Computed values

- TiS3 (P21/m), Re substituting for Ti, 1 in 8: r²SCAN+D3(BJ) calculated energy separation between the highest filled and lowest empty states 0.000 eV
- Ge2O3, neutral Ge vacancy (3-fold site) in a sheet, 30-atom cell: r²SCAN valence band maximum below the vacuum level 6.49 eV